[transition-state theory on rev-vdW-DF2//r2SCAN+rVV10] clean (110) facet of W, dichlorobis(cyclopentadienyl)hafnium adsorbed on a full inhibitor layer of bis(dimethylamino)dimethylsilane (bound by SiMe2(NMe2)2 → SiC4H12N* + C2H6N*; 1.3 per nm²), 1.48 nm² supercell, gas pressure 10 Pa (remark: not checked against measurements; the inhibitors move aside, over an unknown barrier; with estimated vibrations): base-10 logarithm of the equilibrium fractional coverage of the intact adsorbate at 250 °C, without reactions = -11.5
[transition-state theory on HSE06-D3(BJ)//r2SCAN+rVV10] a-Si3N4 surface bearing 4.3 NH2 groups and 4.3 NH groups per nm², dichlorobis(cyclopentadienyl)hafnium adsorbed, 1.16 nm² supercell, gas pressure 10 Pa (remark: not checked against measurements; one patch of a glass that a learned potential made; the reference surface relaxed to a lower form; the slab has a lower form): base-10 logarithm of the equilibrium fractional coverage of the intact adsorbate at 250 °C, without reactions = -4.0
[transition-state theory on r2SCAN+rVV10] bare Mo(110), bis(tert-butylimido)bis(dimethylamido)molybdenum adsorbed on a full inhibitor layer of acetylacetone (enol) (bound by Hacac → C5H7O2* + ½ H2; 3.3 per nm²), 1.54 nm² cell, gas at 10 Pa (remark: not checked against measurements; with estimated vibrations): base-10 logarithm of the equilibrium fractional coverage of the intact adsorbate at 250 °C, without reactions = -9.1
[transition-state theory on ωB97M-V//r2SCAN+rVV10] amorphous SiO2 with 4.1×10¹⁴ OH/cm², tetrakis(dimethylamido)hafnium adsorbed on a full inhibitor layer of (3-aminopropyl)triethoxysilane (bound by APTES + H* → SiC7H18NO2* + C2H6O; 1.4 per nm²), 1.45 nm² supercell, gas pressure 10 Pa (remark: not checked against measurements; one patch of a glass that a learned potential made; the slab has a lower form; with estimated vibrations): base-10 logarithm of the equilibrium fractional coverage of the intact adsorbate at 250 °C, without reactions = -7.8
[transition-state theory on rev-vdW-DF2//r2SCAN+rVV10] amorphous Al2O3 with 7.2 OH per nm², 2,2,6,6-tetramethyl-3,5-heptanedione (enol) adsorbed, 2.22 nm² cell, gas at 10 Pa (remark: not checked against measurements; one patch of a glass that a learned potential made; the slab has a lower form): base-10 logarithm of the equilibrium fractional coverage of the intact adsorbate at 250 °C, without reactions = -3.6
[transition-state theory on r2SCAN+rVV10] clean (100)-oriented TiN surface, MoCl5 adsorbed on a full inhibitor layer of ethanol (bound by EtOH → C2H5O* + ½ H2; 6.7 per nm²), 1.78 nm² supercell, gas pressure 10 Pa (remark: not checked against measurements; each molecule is taken to wait as the bound ion; the adsorbed precursor is ionized, so this holds only at about one per cell; with estimated vibrations): base-10 logarithm of the equilibrium fractional coverage of the intact adsorbate at 400 °C, without reactions = -2.0
[transition-state theory on rev-vdW-DF2//r2SCAN+rVV10] clean (111) facet of Cu, HfCl4 adsorbed on a full inhibitor layer of methanesulfonic acid (bound by MeSO3H → CH3SO3* + ½ H2; 5.4 per nm²), 1.48 nm² supercell, gas pressure 10 Pa (remark: not checked against measurements; the reference layer relaxed to a lower form; with estimated vibrations): base-10 logarithm of the equilibrium fractional coverage of the intact adsorbate at 250 °C, without reactions = -4.1
[transition-state theory on r2SCAN+rVV10] amorphous TiO2 with 4.1×10¹⁴ OH/cm², HfCl4 adsorbed on a full inhibitor layer of 3-hexyne (bound by hexyne + H* → C6H11*; 2.7 per nm²), less one molecule per cell,, 1.46 nm² supercell, gas pressure 10 Pa (remark: not checked against measurements; one patch of a glass that a learned potential made; with estimated vibrations): base-10 logarithm of the equilibrium fractional coverage of the intact adsorbate at 250 °C, without reactions = 0.0
[transition-state theory on ωB97M-V//r2SCAN+rVV10] amorphous HfO2 with 6.7 OH per nm², tetrakis(tert-butoxo)hafnium adsorbed on a full inhibitor layer of butanethiol (bound by BuSH + OH* → C4H9S* + H2O; 3.3 per nm²), less one molecule per cell,, 1.19 nm² cell, gas at 10 Pa (remark: not checked against measurements; crowded by its periodic images; one patch of a glass that a learned potential made; with estimated vibrations): base-10 logarithm of the equilibrium fractional coverage of the intact adsorbate at 250 °C, without reactions = -5.9
[transition-state theory on ωB97M-V//r2SCAN+rVV10] dimerized Si(100)-(2×1) slab bearing one OH per dimer along one side of the row and one H per dimer along the other, aniline adsorbed, 1.18 nm² supercell, gas pressure 10 Pa (remark: not checked against measurements): base-10 logarithm of the equilibrium fractional coverage of the intact adsorbate at 250 °C, without reactions = -6.9
[transition-state theory on rev-vdW-DF2//r2SCAN+rVV10] hydroxylated monoclinic ZrO2(-111), with 4.5 bridging OH per nm², carrying the product of O-H* + Ru(EtCp)2 → O-Ru(EtCp)* + EtCpH, H2 adsorbed, 1.33 nm² supercell, gas pressure 10 Pa (remark: not checked against measurements; the precursor's own reaction is doubtful): base-10 logarithm of the equilibrium fractional coverage of the intact adsorbate at 250 °C, without reactions = -9.9
[transition-state theory on optB88-vdW//r2SCAN+rVV10] clean (0001) facet of Ru, tricarbonyl(1,3-cyclohexadiene)ruthenium adsorbed on a full inhibitor layer of (dimethylamino)trimethylsilane (bound by SiMe3(NMe2) → SiC5H14N* + ½ H2; 1.9 per nm²), less one molecule per cell,, 1.57 nm² supercell, gas pressure 10 Pa (remark: not checked against measurements; the inhibitors move aside, over an unknown barrier; with estimated vibrations): base-10 logarithm of the equilibrium fractional coverage of the intact adsorbate at 250 °C, without reactions = 0.0